| Crystal | Symmetry | Method | Result |
|---|---|---|---|
| rhombohedral BiGa3(BO3)4 | R32 | r²SCAN | electron effective mass m_n* (density of states) 2.4 m₀; conduction band effective density of states N_c at 300 K 9.6e+19 per cm³; energy distance from the lowest conduction band to the next 0.55 eV; hole effective mass m_h* 2.1 m₀; hole density-of-states effective mass 3.5 m₀; 300 K effective density of valence-band states N_V 1.6e+20 per cm³ |
| triclinic LiGeTe2 | P-1 | r2SCAN+rVV10 | electron effective mass m_n* (density of states) 0.34 m₀; conduction band effective density of states N_c at 300 K 5.1e+18 per cm³; energy distance from the lowest conduction band to the next 0.57 eV; hole effective mass m_h* 0.70 m₀; hole density-of-states effective mass 1.8 m₀; 300 K effective density of valence-band states N_V 5.9e+19 per cm³ |
| triclinic C6H6O3 | P-1 | r2SCAN+rVV10 | electron effective mass m_n* (density of states) 6.4 m₀; conduction band effective density of states N_c at 300 K 4e+20 per cm³; energy distance from the lowest conduction band to the next 0.00 eV; hole effective mass m_h* 2.8 m₀; hole density-of-states effective mass 5.4 m₀; 300 K effective density of valence-band states N_V 3.2e+20 per cm³ |
| monoclinic Cs3FeO3 | P21/c | r2SCAN+U | electron effective mass m_n* (density of states) 0.69 m₀; conduction band effective density of states N_c at 300 K 1.4e+19 per cm³; energy separation to the next conduction band of the same spin 0.08 eV; hole density-of-states effective mass 21 m₀; 300 K effective density of valence-band states N_V 2.3e+21 per cm³; energy separation to the next valence band of the same spin 0.00 eV |
| triclinic Ca3CoRhO6 | P-1 | r2SCAN+U | electron effective mass m_n* (density of states) 10 m₀; conduction band effective density of states N_c at 300 K 8.5e+20 per cm³; energy separation to the next conduction band of the same spin 0.00 eV; hole effective mass m_h* 7.2 m₀; hole density-of-states effective mass 5.1 m₀; 300 K effective density of valence-band states N_V 2.9e+20 per cm³ |
| tetragonal CsLiHgTe2 | I-4m2 | r2SCAN+rVV10 | electron effective mass m_n* (density of states) 0.16 m₀; conduction band effective density of states N_c at 300 K 1.6e+18 per cm³; energy distance from the lowest conduction band to the next 1.83 eV; hole effective mass m_h* 0.93 m₀; hole density-of-states effective mass 1.2 m₀; 300 K effective density of valence-band states N_V 3.4e+19 per cm³ |
| KCu2HfBr8 | P-1 | r2SCAN+rVV10 | electron effective mass m_n* (density of states) 5.6 m₀; conduction band effective density of states N_c at 300 K 3.3e+20 per cm³; energy separation to the next conduction band of the same spin 2.06 eV; hole effective mass m_h* 7.3 m₀; hole density-of-states effective mass 6.5 m₀; 300 K effective density of valence-band states N_V 4.1e+20 per cm³ |
| monoclinic C17H15CdNO6 | C2/c | r2SCAN+rVV10 | electron effective mass m_n* (density of states) 17 m₀; conduction band effective density of states N_c at 300 K 1.8e+21 per cm³; energy distance from the lowest conduction band to the next 0.00 eV; hole effective mass m_h* 22 m₀; hole density-of-states effective mass 16 m₀; 300 K effective density of valence-band states N_V 1.6e+21 per cm³ |